{"compound": "bare TiN(100) surface", "system": "reaction Mo(PhEt)2 → Mo(PhEt)* + PhEt* (Mo(PhEt)2 = bis(ethylbenzene)molybdenum) at a full inhibitor layer of butanethiol (bound by BuSH → C4H9S* + ½ H2; 5.6 per nm²), less one molecule per cell,, 10 Pa gas pressure, 1.78 nm² cell", "method": "transition-state theory on r2SCAN+rVV10", "remark": "not checked against measurements; from a constrained structure, not a true saddle; its electronic state is in doubt; the inhibitors move aside, over an unknown barrier; the reference layer relaxed to a lower form; with estimated vibrations", "log10 of the frequency factor for reaction of the adsorbed molecule in s⁻¹ at 250 °C": 12.8, "log10 of the forward rate constant from the adsorbed state (s⁻¹) at 250 °C": -67.6}
{"compound": "a-SiO2 (4.1 OH/nm²)", "system": "reaction O-H* + Ru(tmm)(CO)3 → O-Ru(CO)3(tmm·H)* (Ru(tmm)(CO)3 = tricarbonyl(trimethylenemethane)ruthenium) at a full inhibitor layer of CF3COOH (bound by CF3COOH + OH* → C2O2F3* + H2O; 3.4 per nm²), 10 Pa gas pressure, 1.45 nm² cell", "method": "transition-state theory on r2SCAN+rVV10", "remark": "not checked against measurements; a higher saddle may lie on the way; from a constrained structure, not a true saddle; one patch of a glass that a learned potential made; the slab has a lower form; with estimated vibrations", "log10 of the frequency factor for reaction of the adsorbed molecule in s⁻¹ at 250 °C": 11.9, "log10 of the forward rate constant from the adsorbed state (s⁻¹) at 250 °C": -4.8}
{"compound": "clean Mo(110)", "system": "reaction [C5H7O2]* + Ru(tmm)(CO)3 → [C5H7O2]Ru(tmm)(CO)2* + CO (Ru(tmm)(CO)3 = tricarbonyl(trimethylenemethane)ruthenium) at a full inhibitor layer of acetylacetone (enol) (bound by Hacac → C5H7O2* + ½ H2; 3.3 per nm²), 10 Pa gas pressure, 1.54 nm² cell", "method": "transition-state theory on r2SCAN+rVV10", "remark": "not checked against measurements; a higher saddle may lie on the way; an unconfirmed saddle; with estimated vibrations", "log10 of the frequency factor for reaction of the adsorbed molecule in s⁻¹ at 250 °C": 10.8, "log10 of the forward rate constant from the adsorbed state (s⁻¹) at 250 °C": -16.1}
{"compound": "a-HfO2 (6.7 OH/nm²)", "system": "reaction [C4H9S]* + Hf(NMe2)4 → NMe2* + [C4H9S]Hf(NMe2)3 (Hf(NMe2)4 = tetrakis(dimethylamido)hafnium) at a full inhibitor layer of butanethiol (bound by BuSH + OH* → C4H9S* + H2O; 3.3 per nm²), less one molecule per cell,, 10 Pa gas pressure, 1.19 nm² cell", "method": "transition-state theory on r2SCAN+rVV10", "remark": "not checked against measurements; from a constrained structure, not a true saddle; one patch of a glass that a learned potential made; the products lie above the transition state; the top may be a constrained point on the way into the layer; with estimated vibrations", "log10 of the frequency factor for reaction of the adsorbed molecule in s⁻¹ at 250 °C": 16.0, "log10 of the forward rate constant from the adsorbed state (s⁻¹) at 250 °C": 9.3}
{"compound": "clean Ru(0001)", "system": "reaction [C2H3O2]* + Hf(NEtMe)4 → NEtMe* + [C2H3O2]Hf(NEtMe)3* (Hf(NEtMe)4 = tetrakis(ethylmethylamido)hafnium) at a full inhibitor layer of acetic acid (bound by AcOH → C2H3O2* + ½ H2; 7.6 per nm²), less one molecule per cell,, 10 Pa gas pressure, 1.57 nm² cell", "method": "transition-state theory on r2SCAN+rVV10", "remark": "not checked against measurements; from a constrained structure, not a true saddle; with estimated vibrations", "log10 of the frequency factor for reaction of the adsorbed molecule in s⁻¹ at 250 °C": 9.7, "log10 of the forward rate constant from the adsorbed state (s⁻¹) at 250 °C": -15.8}
{"compound": "amorphous Al2O3 with 7.2 OH per nm²", "system": "reaction O-H* + AlMe2(OiPr) → O-AlMe(OiPr)* + CH4 (AlMe2(OiPr) = isopropoxodimethylaluminium) at a full inhibitor layer of acetylacetone (enol) (bound by Hacac + OH* → C5H7O2* + H2O; 3.6 per nm²), less one molecule per cell,, 1.11 nm² cell, gas at 10 Pa", "method": "transition-state theory on r2SCAN+rVV10", "remark": "not checked against measurements; one patch of a glass that a learned potential made; the slab has a lower form; with estimated vibrations", "log10 of the frequency factor for reaction of the adsorbed molecule in s⁻¹ at 250 °C": 13.9, "log10 of the forward rate constant from the adsorbed state (s⁻¹) at 250 °C": 5.0}
{"compound": "amorphous Si3N4, surface groups: 4.3 NH2/nm² + 4.3 NH/nm²", "system": "reaction [C2H2N3]* + HfCp(NMe2)3 → NMe2* + [C2H2N3]Hf(C5H5)(NMe2)2 (HfCp(NMe2)3 = (cyclopentadienyl)tris(dimethylamido)hafnium) at a full inhibitor layer of 1,2,4-triazole (bound by triazole + NH2* → C2H2N3* + NH3; 3.4 per nm²), 10 Pa gas pressure, 1.16 nm² cell", "method": "transition-state theory on r2SCAN+rVV10", "remark": "not checked against measurements; from a constrained structure, not a true saddle; its edge-sharing tetrahedra may be unusually reactive; one patch of a glass that a learned potential made; the slab has a lower form; with estimated vibrations", "log10 of the frequency factor for reaction of the adsorbed molecule in s⁻¹ at 250 °C": 13.1, "log10 of the forward rate constant from the adsorbed state (s⁻¹) at 250 °C": 2.0}
{"compound": "clean W(110)", "system": "reaction Hf(NMe2)4 → Hf(NMe2)3* + NMe2* (Hf(NMe2)4 = tetrakis(dimethylamido)hafnium) at a full inhibitor layer of butylamine (bound by BuNH2 → C4H10N* + ½ H2; 6.1 per nm²), 10 Pa gas pressure, 1.48 nm² cell", "method": "transition-state theory on r2SCAN+rVV10", "remark": "not checked against measurements; a surface atom is drawn up, over an unknown barrier; from a constrained structure, not a true saddle; with estimated vibrations", "log10 of the frequency factor for reaction of the adsorbed molecule in s⁻¹ at 250 °C": 8.2, "log10 of the forward rate constant from the adsorbed state (s⁻¹) at 250 °C": -83.2}